First-principles data

When Fe₂Pd₃Ge₃ [P6₃/mcm, no. 193] (double counting: fixed, bands: r2scan, kelvin: 600) is calculated with r2SCAN+DMFT at 600 K with a fixed double counting, paramagnetic, the DMFT spectral gap in the paramagnetic state is 0.0 eV, the maximum persistent local magnetic moment along one axis in the paramagnetic state (DMFT) is 1.36 μB and the largest instantaneous local magnetic moment along one axis from DMFT is 2.09 μB.
When ThMnCoSn₂ [P4/nmm, no. 129] is calculated with r2SCAN, the net magnetic moment μ is 0.00 μ_B/atom.
When Mn₂PtAl [Pnma, no. 62] is calculated with r2SCAN, the net magnetic moment μ is 0.00 μ_B/atom.
We ran r2SCAN on ScZrMn₂Si₂ [P2₁/c, no. 14] and found that its crystallographic density Dx is 5.11 g/cm³, its E_hull (compound itself excluded from the hull) is 0 meV per atom, its atomization energy per atom is 4.98 eV/atom and its DOS at the Fermi level is 0.41 per eV per atom.
We ran r2SCAN on Hf₂VN₄ [Cmcm, no. 63] and found that its V/N is 11.3 Å³/atom.
When Ba2CuZrN3 [Pnma] is calculated with r2SCAN, the V/N is 21.3 Å³/atom.
When Cs4CuAlTe4 [I222] is calculated with a learned potential, on a structure that the potential relaxed and DFT didn't, the volume after relaxation with a machine-learning interatomic potential instead of DFT is 40.65 Å³/atom, the MLIP formation energy (MLIP-relaxed structure, no DFT relaxation) is -1.031 eV/atom and the MLIP energy above competing phases (MLIP-relaxed structure, no DFT relaxation) is 10 meV per atom.
When SnIrS₄ [Pbcm, no. 57] is calculated with r2SCAN+rVV10, the net magnetic moment μ is 0.00 μ_B/atom.
When Ga₇C [P3̄m1, no. 164] is calculated with r2SCAN, the V/N is 16.7 Å³/atom.
When MnFe [R3̄m, no. 166] is calculated with r2SCAN, the compression modulus is 119 GPa.
We ran r2SCAN on TiMo₄Re₂Se₈ [P1̄, no. 2] and found that its V/N is 21.0 Å³/atom.
We ran r2SCAN on HfV₂Co [Cm, no. 8] and found that its formation energy is -0.07 eV/atom.
We ran r2SCAN on the (112) surface of K2Na2VMo3O12 [P4mm] and found that its surface energy is 0.90 J m-2.
When CdInTiF₆ [P1, no. 1] is calculated with r2SCAN+U, the crystallographic density Dx is 3.80 g/cm³.
We ran r2SCAN on Mn₃CoRu₄ [P6₃/mmc, no. 194] and found that its formation energy is 0.03 eV/atom.
When Al2O3 [Cc] is calculated with r2SCAN, the compression modulus is 105 GPa. As measured, Al2O3 (phase not stated) has a bulk modulus of 252 GPa (300 K).